Crystal	Case	Method	Remark	Energy barrier with respect to the adsorbed state [eV]	TS energy relative to separated reactants [eV]
a-SiO2 slab with 4.1 surface OH per nm²	reaction O-H* + RuO4 → O-RuO3(OH)*, 1.45 nm² surface unit cell	ωB97M-V//r2SCAN+rVV10	r2SCAN+rVV10 missed its lab check on barriers; its electronic state is in doubt; one patch of a glass that a learned potential made; the slab has a lower form	1.59	0.97
H-capped silicon (100)-(2×1) surface, one H on each atom of the dimers	reaction Si-H* + SiHCl3 → Si-SiHCl2* + HCl, 1.18 nm² surface unit cell	r2SCAN+rVV10	this method missed its lab check on barriers	1.93	1.64